Calculated properties

With PBEsol ΔSCF on r2SCAN+rVV10 geometries, we obtain for a surface Hf atom (bonded to 6 O, and to O of the adsorbate; 1.2 Å below the adsorbate-free surface's top heavy atom) beside intact adsorbed HCOOH on bare (001) surface of monoclinic HfO2 (adsorbate coverage of 0.95 per nm²) (remark: its lab check passed, but had no case like this; the surface is metastable, as it has a lower form; at best metastable, as a reacted form is lower; a bond of the surface opens; less sure for a transition metal in a compound) a hafnium 4f7/2 core-electron binding energy shift (ΔCEBE) from the same level in the substrate of 0.15 eV.